Calculated properties

Cu$_{4}$AgPt$_{3}$ (space group #10) | EAM (force field) (remark: without LO-TO splitting) | highest Γ-point phonon frequency: 252 1/cm
Al$_{2}$Ga$_{3}$InN$_{6}$ (space group #21) | PET-OMAD-S (machine-learned potential) (remark: without LO-TO splitting) | highest Γ-point phonon frequency: 702 1/cm
LiSbS (space group #11) | rev-vdW-DF2 (remark: without LO-TO splitting) | highest Γ-point phonon frequency: 394 1/cm
YPdSn2 (space group P4/nmm) | PET-OMat-S (machine-learned potential) (remark: without LO-TO splitting) | highest Γ-point phonon frequency: 170 1/cm
Ag$_{2}$Mo$_{5}$ (space group #12) | PBEsol (remark: without LO-TO splitting) | highest Γ-point phonon frequency: 242 1/cm
Zn$_{2}$CuPdSr$_{4}$ (space group #187) | r2SCAN+D3(BJ) (remark: without LO-TO splitting) | highest Γ-point phonon frequency: 197 1/cm
dipotassium monoxide (K$_{2}$O) (space group #136) | SevenNet-l3i5 (machine-learned potential) (remark: without LO-TO splitting) | highest Γ-point phonon frequency: 286 1/cm
In$_{2}$Ni$_{2}$Na (space group #12) | PBEsol (remark: without LO-TO splitting) | highest Γ-point phonon frequency: 283 1/cm
PtPd$_{2}$La$_{3}$Li$_{3}$Si$_{3}$ (space group #44) | PET-OMAD-S (machine-learned potential) (remark: without LO-TO splitting) | highest Γ-point phonon frequency: 392 1/cm
BiRbSTe (space group #160) | SevenNet-0 (machine-learned potential) (remark: without LO-TO splitting) | highest Γ-point phonon frequency: 185 1/cm
CuPd$_{9}$Fe$_{2}$ (space group #123) | EAM (force field) (remark: without LO-TO splitting) | highest Γ-point phonon frequency: 227 1/cm
ordered In$_{0.4}$Ga$_{0.6}$P (space group #8) | GFN1-xTB (tight binding) (remark: without LO-TO splitting) | highest Γ-point phonon frequency: 361 1/cm